Calculated properties

r2SCAN+rVV10//rev-vdW-DF2 gives *CH3C(CH)O + *O → *CH3C(C)O + *OH on Ru(10-15) (remark: the same calculation in rev-vdW-DF2 missed its lab check) a reaction barrier referenced to the separately adsorbed reactants of 1.41 eV.